1. BaGeO3 in P212121: PBEsol ΔHf -2.3 eV/atom
2. PtAg3 in Pm-3m, (111) surface, 4.6 Å film: PBEsol nearest-neighbor distance averaged over all atoms 2.759 Å, film thickness measured between the outermost atomic centers 2.424 Å, minimum distance between any two atoms 2.759 Å